First-principles data

K2Hg3Ge2S8 [C2] by Pollmann-Büttner model on r2SCAN+rVV10, with the ions' screening -> direct exciton binding energy including phonon screening 0.1332 eV, exciton radius for the direct transition with phonon screening 7.1 Å